Simulation summary

RuO₄(ads) → RuO₃(ads) + O(ads) on the Ru(0001) surface was studied in rev-vdW-DF2 (remark: it probably has a faster way to split; the saddle is mainly another motion than the bond's breaking; further bonds break past the saddle), where its Ru-O distance in the transition state (breaking bond) equals 2.11 Å, its magnitude of the transition state's imaginary frequency (rigid slab) equals 59 cm-1, its net Bader charge on the adsorbate in the transition state equals -2.20 e and its zero-point correction to the forward barrier equals 0.00 eV.